Simulation summary

Compound & Space group & System & Method & Remark & Arrhenius activation energy at 300 °C of the net-transport (not tracer) diffusivity of whole formula units (along c) [eV] & Log10 of the net-transport (not tracer) diffusivity of whole formula units in cm²/s at 100 °C (along c) & Log10 of the net-transport (not tracer) diffusivity of whole formula units in cm²/s at 300 °C (along c) & Log10 of the net-transport (not tracer) diffusivity of whole formula units in cm²/s at 400 °C (along c) \\
\hline
tetragonal molybdenum silicide MoSi$_{2}$ & I4/mmm, #139 & stoichiometric crystal & RPBE + transition-state theory with r²SCAN vibrations & the same calculation in r2SCAN missed its lab check on diffusion in compounds; a lower path may exist; may not be converged with the cell's size & 8.09 & -106.1 & -68.0 & -57.5 \\